{"formula": "Fe83B12Ni5 metallic glass", "xc": "DFT-r2SCAN", "remark": "a learned potential made the glass", "material density [g/cm3]": 7.525, "mean coordination number (MCN)": 12.4, "average bond length [angstrom]": 2.519, "ΔE_form [eV atom⁻¹]": 0.0753}
{"formula": "a-SiO2-CaO-ZnO (molar ratio 60:31:9)", "xc": "r2SCAN with HSE06's shift", "remark": "a learned potential made the glass", "calculated band gap energy by the Tauc method [eV]": 5.65, "index of refraction at 633 nm": 1.605}